C7H6BFO3 (P-1, triclinic) was studied in r2SCAN+rVV10, where its field gradient Vzz (B) equals 2.95 ×10²¹ V/m², its field gradient's asymmetry (B) equals 0.21, its quadrupole coupling size (B) equals 2.89 MHz, its highest NQR line (B) equals 1.46 MHz, its field gradient Vzz (F) equals 27.2 ×10²¹ V/m² and its field gradient's asymmetry (F) equals 0.20.

the barium magnesium antimonide Ba2MgSb2 (Cmc21, orthorhombic) was studied in HSE06, where its calculated band gap equals 1.20 eV.

Within r2SCAN, the manganese cobalt silicide Mn2CoSi (I4/mmm, tetragonal) is found to have a site moments (Co) of 1.37 μB.

NiBrCl2 (P-1) was studied in r2SCAN+U+rVV10, where its hole mass within layers equals 2.1 m_e, its hole density of states mass equals 4.2 m_e, its effective density of valence states at 300 K equals 2.2e+20 per cm³, its distance to the next valence band of its spin equals 0.52 eV and its distance to the valence top of the other spin equals 0.00 eV.

Within r2SCAN+rVV10, the cesium copper mercury selenide CsCuHgSe2 (Cmme, orthorhombic) is found to have a nearest neighbours (Cu–Se) of 2.25 Å, a nearest neighbours (Hg–Se) of 2.73 Å and a nearest neighbours (Cs–Se) of 3.63 Å.

Within r2SCAN, intermetallic La2Zn6In (P-3m1, trigonal) is found to have an energy of formation of -0.37 eV/atom.

SrCu8As4 (I4/m) was studied in r2SCAN, where its field gradient Vzz (Sr) equals -0.03 ×10²¹ V/m², its field gradient Vzz (As) equals -4.05 ×10²¹ V/m², its field gradient's asymmetry (As) equals 0.23, its quadrupole coupling size (As) equals 30.5 MHz and its highest NQR line (As) equals 15.4 MHz.

BrCl7Zr3 (P3m1, trigonal) was studied in r2SCAN+rVV10, where its net moment equals 0.00 μB/atom.

Within r2SCAN, intermetallic Ca3Mg (P4/mmm, tetragonal) is found to have an absorption of a small sphere in water (400 to 700 nm) of 58 μm²/μm³ and an absorption of a small sphere in water (700 to 1350 nm) of 5.1 μm²/μm³.

Within r2SCAN+rVV10, the rubidium aluminum bromide RbAlBr4 (Pnma, orthorhombic) is found to have a calculated least direct gap of 4.93 eV.

the potassium calcium uranium sulfide K2CaUS4 (P2/m, monoclinic) was studied in r2SCAN+rVV10, where its electron mass (along a) equals 2.0 m_e and its electron mass (along b) equals 2.3 m_e.

the lanthanum rhodium phosphide LaRh3P2 (C2/m, monoclinic) was studied in r2SCAN, where its mean Bader basin volume (La) equals 19.0 Å³, its mean Bader basin volume (Rh) equals 16.1 Å³ and its mean Bader basin volume (P) equals 15.0 Å³.